Simulation summary

Formula	Space group	Case	Functional	Remark	Result
rutile germanium oxide	P42/mnm	Fe atom occupying a Ge lattice site (Fe_Ge), net spin moment: 2 μB for charge 0, 3 μB for charge -1, metastable defect configuration for charge -1	HISS + one-dimensional multiphonon theory with HSE06 coupling	a lower electronic state was found; other routes probably dominate; such values missed their lab check badly, and real capture can be far faster	hole capture cross section by direct multiphonon emission at room temperature for the defect in charge state -1 4.7e-21 cm²
reaction Ir(EtCp)(chd)* → Ir(cyclo[CH2CHCHCHCHCH])(EtCp)* + H* on Ir(211) precovered with 7.7 NH per nm²	-	1.82 nm² cell, chd: 1,3-cyclohexadiene	rev-vdW-DF2	-	C-H bond length in the transition state (breaking bond) 1.58 Å; ν‡ (magnitude of the imaginary frequency, fixed slab) 632 cm⁻¹; net charge on the adsorbate at the saddle point (Bader partitioning) -0.15 e; ΔZPE‡ (forward) -0.08 eV
amorphous SiO2 surface bearing 1.4 free OH groups per square nanometer	-	etch step (*O)SiF3 + HF(g) + H2O(g) → *OH + H2O(g) + SiF4(g) (HF breaking the last Si-O back bond, with H2O as the proton's relay; once the site has reacted with 2 HF), Si site with initial Si-F bond lengths of 1.56, 1.57 and 1.58 Å and Si-O of 1.59 Å, cleavage of the 1.59 Å bond, 1.45 nm² surface cell	HSE06-D3(BJ)//r2SCAN+rVV10	one patch of a glass that a learned potential made; one site of one small amorphous model; the surface is metastable, as it has a lower form	calculated initial thin-slab band gap including surface states 6.79 eV; slab valence band maximum (VBM) including surface states, relative to vacuum, before reaction -8.91 eV; vacuum-referenced lowest unoccupied eigenvalue of the slab prior to the step -2.13 eV; calculated post-step slab gap (thin slab, incl. surface states, free of gaseous products) 6.73 eV; top of the slab's occupied states relative to vacuum at the end of the step, with any evolved gas removed -8.67 eV; E_LUMO − E_vac of the slab (after the step, any gaseous product desorbed) -1.94 eV
additional C atom in a-Mo2C	-	in one cell, at the highest saddle of the easiest endless path, with nearby atoms Mo 1.91, Mo 1.98, Mo 2.14, Mo 2.15, C 2.18 Å away	r2SCAN	a learned potential made the glass	Bader charge on C -1.23 e; estimated carbon partial volume v_C 8.0 Å^3; largest displacement of any host atom (here Mo) 0.50 Å
oxidation by CH3COOOH in aqueous solution of the Ge–Si bond in SiGe under native oxide (modeled as a Ge(OSiH3)3-SiH3 cluster)	-	3 additional explicit waters, etchant concentration 1 mol L⁻¹, via a stepwise oxidation mechanism, not the lowest route located	ωB97M-V/SMD//B3LYP-D4	this method missed its lab check; ωB97M-V's barriers for Ge and SiGe are far above those from measured etch rates	Gibbs free energy barrier at 25 °C (largest rise from the reactants or any preceding minimum) 73.4 kJ mol⁻¹
zinc-blende SiGe	F-43m	Tc on Si's site, an ordered alloy, in its lowest form at each charge	HSE06	not checked against measurements	thermodynamic transition level ε(0/-1) relative to the valence band maximum at a hydrostatic volumetric strain of -1.5% 0.421 eV; thermodynamic transition level ε(0/-1) relative to the valence band maximum at a hydrostatic volumetric strain of +1.5% 0.432 eV; thermodynamic transition level 0/-1 above the valence band edge for -2% biaxial strain on (001), in the most stable defect orientation 0.354 eV; thermodynamic transition level 0/-1 above the valence band edge for +2% biaxial strain on (001), in the most stable defect orientation 0.281 eV; Fermi level above EV at which the stable charge state changes between 0 and -1, for the lowest-energy defect orientation at -1% strain under uniaxial stress along [110] 0.362 eV; Fermi level above EV at which the stable charge state changes between 0 and -1, for the lowest-energy defect orientation at +1% strain under uniaxial stress along [110] 0.392 eV
the aqueous cleavage of the In-P bond of In(OH)2(H2O)-PH2 (a cluster model of InP) by acetic acid	-	3 further explicit waters, etchant at 1 mol/L, a path on which the metal first binds the new group	ωB97M-V/C-PCM//B3LYP-D4	this method missed its lab check; the metal has fewer neighbors than in many solids, so may react far more easily than its film; the metal may hold too few waters; ωB97M-V's barriers on metals are below measured ones	Gibbs free energy barrier at 25 °C (largest rise from the reactants or any preceding minimum) 95.7 kJ mol⁻¹; log10 of the Eyring rate constant per bond (s⁻¹) at 25 °C and 1 M etchant -4.0
Nb	Im-3m	B migration by the interstitial mechanism, under 1 bar each of B2H6 and H2, as if the solution stayed dilute and no compound formed	r2SCAN+rVV10 + harmonic transition-state theory on rescaled r2SCAN geometries and vibrations	the same calculation in r2SCAN missed its lab check on diffusivities; beyond the dilute limit, so only a formal value	log10 permeability in atoms/(m·s) at 100 °C 18.9; log10 permeability in atoms/(m·s) at 400 °C 22.8; log10 permeability in atoms/(m·s) at 800 °C 24.8
amorphous InGaZnO_x (In/Ga/Zn molar ratio 1/3/2)	-	O atom (bonded to 1 Ga and 3 Zn at 1.89 to 2.06 Å), sample 8, generated by quenching, no defect introduced	r2SCAN with semicore states	such values missed their lab check; a learned potential made the glass	¹⁷O quadrupolar coupling constant C_Q -2.88 MHz
a free-standing (101) film of 6 cation layers cut from tetragonal (P42/nmc) Hf0.5Zr0.5O2	-	indexed on a 3.6 × 3.6 × 5.2 Å cell, Hf and Zr in alternate planes, bare, doped with 1 La for Hf and 1 interstitial H per 45 Å² cell, dopants in the middle layers	r2SCAN+rVV10	not checked against measurements; the doped film is only metastable	average change in bond vectors upon doping, cation layer 1 counted inward from the surface, mean over both sides 0.17 Å; average change in bond vectors upon doping, cation layer 2 counted inward from the surface, mean over both sides 0.17 Å; average change in bond vectors upon doping, cation layer 3 counted inward from the surface, mean over both sides 0.26 Å
amorphous InGaZnO_x (In/Ga/Zn molar ratio 2/1/3)	-	O atom (neighbours Zn at 1.98 Å (which has 4 O), In at 2.15 Å (5 O), In at 2.20 Å (5 O), In at 2.27 Å (6 O)), undefected host, quenched structure no. 5, broadening width 1 eV, energies corrected to reproduce the experimental peak in ZnO	LAK with a full core hole on r2SCAN geometries	not checked against measurements; a learned potential made the glass	O K-edge XAS peak cross-section (1st of 3 peaks) 1.17 Mb; O K-edge XANES peak height (absolute cross section, 2nd of 3 peaks) 0.66 Mb; σ_abs at the 3rd of 3 O K-edge peaks 0.42 Mb
hydroxylated MgO(111) with 13.1 bridging OH groups nm⁻²	-	reaction O-Mg(C5H5)* + O3 → O-Mg(C5H5O3)* (oxidant's insertion; following O-H* + MgCp2 → O-Mg(C5H5)* + CpH; the grafted Mg is bonded to one O and two OH of the surface), surface supercell of 0.91 nm²	rev-vdW-DF2//r2SCAN+rVV10	not checked against measurements	E(product) − E(separated reactants) -1.10 eV
TiO2:In,H (rutile, 1 In_Ti + 1 H_i in 16 f.u.)	-	most stable ordering identified (P1), optimized at zero stress, undistorted rutile axes labeled so that a ≤ b	r2SCAN+rVV10	not checked against measurements; the rutile cell can't hold a distortion that may lower it; undoped rutile TiO2 comes out much too soft; includes local shifts around the defects	mean polar displacement Δ_Ti along a 0.021 Å; mean polar off-centring of titanium along the b axis 0.013 Å; average polar displacement of Ti along c 0.017 Å
iridium monosilicide	Pnma	Sn atom occupying a Si lattice site (Sn_Si)	PBEsol on r2SCAN geometries	not checked against measurements	heat of solution of tin (references: bulk Sn and bulk Si) 1.51 eV
zinc-blende GaAs	F-43m	interstitial O, charge -2, Td symmetry	HSE06 at r2SCAN's lattice	-	average O–Ga bond length (4 bonds of the defect O, 64-site supercell, single k-point) 2.064 Å
zirconium disilicide	Cmcm	La atom occupying a Zr lattice site (La_Zr)	r2SCAN	-	Bader charge on La 1.14 e; local magnetic moment on La 0 μB; V_rel 17.2 Å^3; d_min(La-Si) 2.82 Å; d_min(La-Zr) 3.66 Å